{"formula": "Hf-Co-Al compound HfCo2Al5", "sg": "I4/mmm, #139", "case": "(100)-oriented surface, 9.8-Å-thick slab", "xc": "GGA-PBEsol", "work function φ [eV]": 4.52}